Calculated properties

- Ru2NiAl3 (space group Cmmm): PBEsol density of states within about 0.2 eV of the Fermi energy 0.268 states/eV per atom, unscreened plasma energy averaged over polarisation directions 4.846 eV, direction-averaged ρλ 15.11 10⁻¹⁶ Ω m²
- intermetallic CoAuCu (space group P3m1): MS-B86bl density of states within about 0.2 eV of the Fermi energy 0.666 states/eV per atom, average electron speed at the Fermi level 4.455 10⁵ m/s, spin polarization around the Fermi energy -53.08 %, largest atomic spin magnetic moment 1.801 μB
- intermetallic LaNi4Ag (space group F-43m): OFR2 density of states within about 0.2 eV of the Fermi energy 1.087 states/eV per atom
- W2Cu (space group P-3m1): HSE06 density of states within about 0.2 eV of the Fermi energy 0.529 states/eV per atom, average electron speed at the Fermi level 5.044 10⁵ m/s, VRH shear modulus G 87.83 GPa, Young's modulus (Voigt–Reuss–Hill average) 236.7 GPa, single-crystal elastic constant C11 407.4 GPa, single-crystal elastic constant C12 197.1 GPa